Simulation summary

r2SCAN+rVV10//rev-vdW-DF2 gives the reaction Al(Me-amd)I* → AlI* + Me-amd* on Al/Cu-terminated η2-CuAl(001) (axes b < c < a) (Me-amd: N,N'-dimethylacetamidinate) (remark: this method puts whole depositions too far uphill) a ΔE_rxn (species adsorbed separately) of 0.50 eV. r2SCAN with semicore states gives a Zn atom (bonded to 5 O at 2.02 to 2.17 Å) in amorphous indium gallium zinc oxide with an atomic ratio of In:Ga:Zn = 5:1:3 (pristine structure from quench run 6) (remark: such values missed their lab check; a learned potential made the glass) a ⁶⁷Zn quadrupolar coupling constant C_Q of 15.4 MHz. HSE06 gives defect complex of an oxygen vacancy and an added fluorine atom near the a-Al2O3/a-SiO2 heterointerface (at a depth of 2.1 Å in amorphous Al2O3 from interface 1) (remark: one site in one model) a net spin magnetic moment in charge state -1 of 0.00 Bohr magnetons, a F–Al bond length, the shortest bond of the F atom, in charge state -1 of 1.773 angstrom and an IAO charge on the fluorine atom (q = -1) of -0.50 e. r2SCAN predicts that an In atom (bonded to 5 O; 3.20 Å from the defect) at interstitial H (charge +1; as a hydroxyl; nearest metals Ga at 2.4 Å, In at 2.6 Å, Ga at 3.1 Å, Ga at 3.2 Å and In at 3.2 Å) in amorphous InGaO_x (In/Ga = 1/2) (remark: not checked against measurements; a learned potential made the glass; includes a lasting rearrangement of the glass; without the cell's charged background, about 0.2 eV higher per unit of positive charge; with the core hole its sign may differ) has an initial-state chemical shift of the In 1s binding energy from its mean in the defect-free film of -0.24 eV and an In 1s binding energy shift without final-state effects, relative to the same atom in the absence of the defect of 0.06 eV.